Calculated properties

transition-state theory on RPBE//r2SCAN+rVV10 run on (110)-oriented germanium in which every top surface atom carries one H atom, etch step (*Ge)(*GeH)2Ge(OCH3) + H2O(g) → (*Ge)(*GeH)Ge(OCH3)(OH) + *GeH2 (H2O breaking the Ge-Ge chain bond), A_cell = 1.36 nm² (remark: r2SCAN+rVV10 missed its lab check on barriers) finished: log10 of the forward rate per vacant site (s⁻¹) from the gas at a reactant partial pressure of 1 Torr and 25 °C = -38.0, log10 of the forward rate per vacant site (s⁻¹) from the gas at a reactant partial pressure of 1 Torr and 250 °C = -20.6, log10 of the forward rate per vacant site (s⁻¹) from the gas at a reactant partial pressure of 1 Torr and 600 °C = -11.3
transition-state theory on HSE06-D3(BJ)//r2SCAN+rVV10 with a CCSD(T) cluster correction run on amorphous SiO₂ terminated with free OH groups at 1.4 per nm², etch step (*O)3Si(OH) + HCl(g) → (*O)2SiCl(OH) + *OH (HCl breaking the Si-O back bond), reacting Si initially has O nearest neighbors at 1.62, 1.63, 1.65 and 1.66 Å and loses its bond to the one at 1.66 Å, 1.45 nm² cell (remark: r2SCAN+rVV10 missed its lab check on barriers; one patch of a glass that a learned potential made; one site of one small amorphous model; the surface is metastable, as it has a lower form) finished: log10 of the forward rate per vacant site (s⁻¹) from the gas at a reactant partial pressure of 1 Torr and 25 °C = -10.1, log10 of the forward rate per vacant site (s⁻¹) from the gas at a reactant partial pressure of 1 Torr and 250 °C = -4.8, log10 of the forward rate per vacant site (s⁻¹) from the gas at a reactant partial pressure of 1 Torr and 600 °C = -1.8, base-10 logarithm of the first-order rate constant in s⁻¹ for reaction of the adsorbed reactant at 25 °C = -5.6, base-10 logarithm of the first-order rate constant in s⁻¹ for reaction of the adsorbed reactant at 250 °C = 2.1, base-10 logarithm of the first-order rate constant in s⁻¹ for reaction of the adsorbed reactant at 600 °C = 6.2
transition-state theory on RPBE//r2SCAN+rVV10 run on β-Si₃N₄(0001) functionalized with 6.0 NH₂ and 6.0 NH per square nanometer, reaction N-H* + ZnMe2 → N-ZnMe* + CH4 (first ligand exchange), A_cell = 1.50 nm² (remark: r2SCAN+rVV10 missed its lab check on barriers) finished: log10 of the gas-surface reaction rate per available site (s⁻¹) at a reactant partial pressure of 1 Torr and 100 °C = -20.4, log10 of the gas-surface reaction rate per available site (s⁻¹) at a reactant partial pressure of 1 Torr and 200 °C = -15.9, log10 of the gas-surface reaction rate per available site (s⁻¹) at a reactant partial pressure of 1 Torr and 300 °C = -12.9, log10 of the gas-surface reaction rate per available site (s⁻¹) at a reactant partial pressure of 1 Torr and 400 °C = -10.8
transition-state theory on RPBE//r2SCAN+rVV10 run on Si₀.₅Ge₀.₅(100)-(2×1), with one F on each dimer atom, etch step F2(g) → F (on a further Ge) + F (on a further Si), with the surface's Ge-Si parted (the first reaction of F2 near the Si-Ge back bond of (*Ge)SiF3; once the site has reacted with 2 F2), near the site: one Ge atom starts bonded to Si at 2.36, Ge at 2.43, Ge at 2.44, Ge at 2.45 Å, 1.22 nm² cell (remark: r2SCAN+rVV10 missed its lab check on barriers; another bond may react more easily; one random arrangement of the alloy; the saddle may be that of another motion) finished: base-10 logarithm of the forward rate per unoccupied site in s⁻¹, from the gas at 1 Torr, 25 °C = -2.6, base-10 logarithm of the forward rate per unoccupied site in s⁻¹, from the gas at 1 Torr, 250 °C = 0.0, base-10 logarithm of the forward rate per unoccupied site in s⁻¹, from the gas at 1 Torr, 600 °C = 1.5
transition-state theory on HSE06-D3(BJ)//r2SCAN+rVV10 with a CCSD(T) cluster correction run on Si(111) with a full layer of F, one on each top Si atom, etch step (*Si)SiF3 + Br(g) → *Si• + SiBrF3(g) (Br• breaking the last Si-Si back bond; once the site has reacted with 2 F2), 1.15 nm² slab cell (remark: this method missed its lab check on barriers; an adsorbed atom starts beneath the surface; its electronic state is in doubt; semilocal DFT tends to lower or remove radicals' barriers; without the halogen atom's spin-orbit coupling) finished: base-10 logarithm of the forward rate per unoccupied site in s⁻¹, from the gas at 1 Torr, 25 °C = -4.3, base-10 logarithm of the forward rate per unoccupied site in s⁻¹, from the gas at 1 Torr, 250 °C = -0.7, base-10 logarithm of the forward rate per unoccupied site in s⁻¹, from the gas at 1 Torr, 600 °C = 1.2
transition-state theory on ωB97M-V//r2SCAN+rVV10 run on fluorinated wurtzite ZnO(10-10), with 11.9 F per nm², ligand transfer F* + SiF2Cl2 → Cl* + SiF3Cl, which hands Cl to a top Zn atom (originally bonded to 4 F and 1 O), 1.34 nm² cell (remark: r2SCAN+rVV10 missed its lab check on barriers; the surface is metastable, as it has a lower form) finished: base-10 logarithm of the forward rate per unoccupied site in s⁻¹, from the gas at 1 Torr, 150 °C = 0.3, base-10 logarithm of the forward rate per unoccupied site in s⁻¹, from the gas at 1 Torr, 250 °C = 0.3, base-10 logarithm of the forward rate per unoccupied site in s⁻¹, from the gas at 1 Torr, 350 °C = 0.4, log10 of the first-order rate constant in s⁻¹ for reaction of the adsorbed reactant at 150 °C = 6.7, log10 of the first-order rate constant in s⁻¹ for reaction of the adsorbed reactant at 250 °C = 7.6, log10 of the first-order rate constant in s⁻¹ for reaction of the adsorbed reactant at 350 °C = 8.3
transition-state theory on rev-vdW-DF2//r2SCAN+rVV10 run on hydroxylated monoclinic HfO2(-111), with 2.3 terminal OH and 2.3 bridging OH per nm², reaction O-Ta(NMe2)4* + H2O → O-Ta(NMe2)3(OH)* + HNMe2 (co-reactant's ligand exchange; following O-H* + Ta(NMe2)5 → O-Ta(NMe2)4* + HNMe2; the grafted Ta is bonded to one O and one OH of the surface), 1.31 nm² cell (remark: r2SCAN+rVV10 missed its lab check on barriers; a barrierless path may exist; the barrier may be largely the molecule's release from another site) finished: log10 of the rate in s⁻¹ per unoccupied site for gas-phase reactant at 1 Torr crossing the barrier at 200 °C = -2.1, log10 of the rate in s⁻¹ per unoccupied site for gas-phase reactant at 1 Torr crossing the barrier at 300 °C = -1.4, log10 of the rate in s⁻¹ per unoccupied site for gas-phase reactant at 1 Torr crossing the barrier at 400 °C = -0.8, log₁₀ of the first-order rate constant for reaction from the adsorbed state, in s⁻¹, at 100 °C = -3.2, log₁₀ of the first-order rate constant for reaction from the adsorbed state, in s⁻¹, at 200 °C = 0.3, log₁₀ of the first-order rate constant for reaction from the adsorbed state, in s⁻¹, at 300 °C = 2.6
transition-state theory on rev-vdW-DF2//r2SCAN+rVV10 run on otherwise uncovered (10-10) surface of AlN, reaction H2(g) + C2H5* → H* + C2H6(g) (exchange with a surface group; the molecule's H atom bonds to the surface group's C atom, and the rest of the molecule stays on the surface) at a surface Al atom, H on an adjacent N, 1.23 nm² surface cell (remark: not checked against measurements) finished: log10 of the rate in s⁻¹ per unoccupied site for gas-phase reactant at 1 Torr crossing the barrier at 1100 °C = 1.1, log10 of the rate in s⁻¹ per unoccupied site for gas-phase reactant at 1 Torr crossing the barrier at 1350 °C = 1.5, log10 of the rate in s⁻¹ per unoccupied site for gas-phase reactant at 1 Torr crossing the barrier at 1600 °C = 1.8